Simulation summary

crystal  space group  case  functional  remark  result
HfSSe  P-6m2  tellurium incorporated on the selenium sublattice (TeSe), 1 in every 8 substituted  PW91  doubtful: it includes the strain energy of another functional's geometry  ΔE_sub 0.8 eV
α-LiH2N  I-4  C substituting for N, 12.5% C  HSE06@PBE  -  calculated maximum gap around the Fermi energy 3.196 eV; calculated energy separation between the highest filled and lowest empty states 3.196 eV; net magnetic moment of the simulation cell (spin only) 1 Bohr magnetons; largest on-site spin moment 0.255 Bohr magnetons